Calculated properties

In experiments on unstrained SiC (phase not stated), the hole mass is 1 m_e (mean value). According to PBE+D3, 8H-SiC (P63mc) (+0.8% biaxial strain in the (0001) plane) has a hole effective mass (harmonic mean over directions) of 0.637 m0.
At the GGA-PBEsol level, Ba2Nb2O7 (Cmc21) (remark: doubtful) shows a hole effective mass (harmonic mean over directions) of 2.634 m0.
According to GFN1-xTB (tight binding), GeSi₂N₄ (Pm, No. 6) (biaxial ε_∥ = -3%, (100) plane) has a hole effective mass (harmonic mean over directions) of 2.190 m0, an elastic strain energy of 20.99 meV atom⁻¹ and a half-trace of the in-plane stress tensor (compression negative) of -9.481 GPa.
At the r2SCAN meta-GGA level, ordered Ga₄Sn₀.₅Ge₀.₅O₈ (P1̄, No. 2) (-3% biaxial strain in (010), no Poisson relaxation) (remark: doubtful) shows a hole effective mass (harmonic mean over directions) of 3.083 m0.